Computed values

We ran r²SCAN+U on DyV$_8$O$_{12}$ in C2/c, No. 15 and found that its bulk modulus is 185 GPa. We ran r2SCAN on Ca$_2$Y$_2$MnFeZr$_2$O$_{12}$ in Cc, No. 9 and found that its bulk modulus is 164 GPa.